1. AuTlO2 (Cmcm, No. 63): r²SCAN largest principal effective mass of holes 3.09 m₀, splitting between the top two valence bands at the VBM 0.63 eV, smallest splitting between the lowest and next conduction bands near the conduction band minimum 1.42 eV, smallest energy separation to the next band among states near the valence band maximum 0.41 eV, energy separation between the CBM and the opposite-spin conduction band edge 0.00 eV, magnitude of the exchange splitting of the valence band edge 0.00 eV
2. BeLiSb (P6_3mc, No. 186): r²SCAN largest principal effective mass of holes 0.58 m₀, splitting between the top two valence bands at the VBM 0.12 eV, smallest splitting between the lowest and next conduction bands near the conduction band minimum 0.62 eV, smallest energy separation to the next band among states near the valence band maximum 0.05 eV
3. AlZnSbSe (Pmm2, No. 25): a calculation of effective masses (r2SCAN on HSE06's structure, without spin-orbit coupling) (remark: or more) largest principal effective mass of holes 50 m₀
4. CrSmO3 (Pnma, No. 62): r²SCAN largest principal effective mass of holes 4.78 m₀, splitting between the top two valence bands at the VBM 0.00 eV, smallest splitting between the lowest and next conduction bands near the conduction band minimum 0.00 eV, smallest energy separation to the next band among states near the valence band maximum 0.00 eV, energy separation between the CBM and the opposite-spin conduction band edge 0.00 eV, magnitude of the exchange splitting of the valence band edge 0.00 eV
5. Bi2Au2CuK3 (C2/m, No. 12): r2SCAN+rVV10 largest principal effective mass of holes 1.54 m₀, splitting between the top two valence bands at the VBM 0.27 eV, smallest splitting between the lowest and next conduction bands near the conduction band minimum 0.76 eV, smallest energy separation to the next band among states near the valence band maximum 0.18 eV, mean effective mass m* of the heavier charge carrier 0.51 m₀, contrast between electron and hole directions 7.0
6. InBr (Cmcm): r²SCAN largest principal effective mass of holes 1.04 m₀, splitting between the top two valence bands at the VBM 1.35 eV, smallest splitting between the lowest and next conduction bands near the conduction band minimum 1.13 eV, smallest energy separation to the next band among states near the valence band maximum 1.16 eV, energy separation between the CBM and the opposite-spin conduction band edge 0.00 eV, magnitude of the exchange splitting of the valence band edge 0.00 eV
7. rhombohedral CsGeI3: r2SCAN+rVV10 largest principal effective mass of holes 0.15 m₀, splitting between the top two valence bands at the VBM 1.37 eV, smallest splitting between the lowest and next conduction bands near the conduction band minimum 0.22 eV, smallest energy separation to the next band among states near the valence band maximum 1.27 eV
8. InCdPS (Pmn2_1, No. 31): a calculation of effective masses (r2SCAN on HSE06's structure, without spin-orbit coupling) (remark: or more) largest principal effective mass of holes 50 m₀
9. LiInSe (Aem2): r²SCAN largest principal effective mass of holes 0.84 m₀, splitting between the top two valence bands at the VBM 1.08 eV, smallest splitting between the lowest and next conduction bands near the conduction band minimum 0.61 eV, smallest energy separation to the next band among states near the valence band maximum 0.88 eV, mean effective mass m* of the heavier charge carrier 0.42 m₀
10. CuZnSn3P5 (P21): r2SCAN+rVV10 largest principal effective mass of holes 0.87 m₀, splitting between the top two valence bands at the VBM 0.08 eV, smallest splitting between the lowest and next conduction bands near the conduction band minimum 0.00 eV, smallest energy separation to the next band among states near the valence band maximum 0.01 eV, energy separation between the CBM and the opposite-spin conduction band edge 0.00 eV, magnitude of the exchange splitting of the valence band edge 0.00 eV
11. ordered Mg0.5Cd0.5O (Pna2_1, No. 33): r²SCAN largest principal effective mass of holes 8.76 m₀, splitting between the top two valence bands at the VBM 0.01 eV, smallest splitting between the lowest and next conduction bands near the conduction band minimum 3.34 eV, smallest energy separation to the next band among states near the valence band maximum 0.00 eV
12. PbSeO3 (P21/m): r2SCAN+rVV10 largest principal effective mass of holes 7.53 m₀, splitting between the top two valence bands at the VBM 0.61 eV, smallest splitting between the lowest and next conduction bands near the conduction band minimum 0.43 eV, smallest energy separation to the next band among states near the valence band maximum 0.24 eV